{"compound": "Zr3Nb3Au2", "space_group": "R32, no. 155", "method": "revTPSS", "remark": "doubtful: it includes the strain energy of another functional's geometry", "energy of mixing from Nb3Au and Zr3Au in the Pm-3n structure [meV/atom]": -30.63}
{"compound": "Zr5NbAu2", "space_group": "P-4m2, no. 115", "method": "optB88-vdW", "remark": "doubtful: it includes the strain energy of another functional's geometry", "energy of mixing from Nb3Au and Zr3Au in the Pm-3n structure [meV/atom]": -7.483}